DFT results

RPBE predicts that P diffusion along the coincidence interface of Cu(111) with Ta-terminated WC-type TaN(0001) (matched at 4:3 surface cells, rotated by 30°, TaN strained by -0.6% and -0.6%) (remark: the same calculation in r2SCAN missed its lab check; an idealized interface) has an energy penalty for substitutional occupancy by P relative to its most stable state there of 0.00 eV, an excess energy of the P_Cu–V_Cu defect complex over the most favorable P state there of 0.06 eV and a ΔE of the P interstitial or interstitialcy vs. the most stable P configuration there of 0.02 eV.